formula; space group; method; magnetic moment per atom [Bohr magnetons per atom]
B2 O7 Zn4; F4₁32; r²SCAN; 0.0
CoAs; P63/mmc; r²SCAN; 0.0